Q: What does r2SCAN+rVV10 with HSE06 band edges give for the Cu (111)/ZnTiO₃ (0001) interface?
A: The ΦBn is 2.34 eV.

Task: estimate the HSE06 result for interfacial carbon impurity on silicon lattice sites, HfSi₂(010) on Si(001) (1.69×10¹⁴ atoms/cm²) (remark: another sort of site lies lower; a lone dopant may differ; an idealized interface; the same calculation in r2SCAN failed its lab check).
Answer: n-type SBH 0.40 eV and barrier height for hole injection from the contact 0.76 eV

Q: What does r2SCAN+rVV10 with HSE06 band edges give for Fm-3m ZrN(100) on R3m MoS2(0001) (remark: this method failed a lab check: a barrier's change between two metals on one substrate)?
A: The ΦBn is 0.37 eV and the ΦBp is 1.04 eV.

Q: What does r2SCAN with HSE06 band edges give for RhPb in contact with ZnSe (001) (remark: this method failed its lab check)?
A: The ΦBn is 1.27 eV and the ΦBp is 1.02 eV.

Task: estimate the r2SCAN+rVV10 with HSE06 band edges result for 1L arsenene/Cd (0001) (remark: this method failed a lab check: a barrier's change between two contacts, against spectra).
Answer: ΦBn 0.488 eV and ΦBp 1.617 eV

Task: estimate the r2SCAN+rVV10 with HSE06 band edges result for the Au (111)/rutile-structured GeO₂ (110) interface.
Answer: ΦBn 0.57 eV

Task: estimate the r2SCAN with HSE06 band edges result for ZrSi₂ in contact with AlAs (110) (remark: this method failed a lab check: a barrier's change between two contacts on one III–V crystal; this method failed a lab check: a barrier's change between two nitrides or other such compounds on Si or Ge).
Answer: ΦBn 0.83 eV and ΦBp 1.17 eV

Q: What does r2SCAN+rVV10 with HSE06 band edges give for fcc Al (100) on top of cubic Mg₃NF₃ (100) (remark: this method failed a lab check: a barrier's change between two metals on one substrate)?
A: The ΦBn is 1.92 eV and the ΦBp is 3.56 eV.